Cu_Al at the coincidence-site-lattice interface between Al-terminated θ-CuAl2(001) and N-terminated WC-type TaN(0001), interface area per antisite atom 1.08 nm², commensurate at 3:15 surface cells, 15° twist, TaN strains 0.1% / -3.7%; r2SCAN (remark: this method missed its lab check; an idealized interface, with no sites tried inside the TaN; the fracture surfaces are metastable; the conductor would break within itself first); Rice-Wang change in the work of separation per antisite atom (negative if embrittling) (antisite atom on the CuAl2 fracture surface): -0.70 eV; change in the work of separation per area (antisite atom on the CuAl2 fracture surface): -0.10 J/m²